ThSn₄Sb₅ (space group #166) | r2SCAN, for the best-conducting or the mean polarisation | energy of the lowest plasmon for the best-conducting or the mean polarisation: 14.76 eV
LiTiIn₄ (space group #47), wavelength: 300, thickness: 10 | r2SCAN, for the best-conducting or the mean polarisation | energy of the lowest plasmon for the best-conducting or the mean polarisation: 12.17 eV
Sc2HfAs2Te (space group P63/mmc) | r2SCAN, for the best-conducting or the mean polarisation | energy of the lowest plasmon for the best-conducting or the mean polarisation: 18.21 eV
ThTe (space group Pm-3m) | r2SCAN+rVV10, for the best-conducting or the mean polarisation | energy of the lowest plasmon for the best-conducting or the mean polarisation: 15.74 eV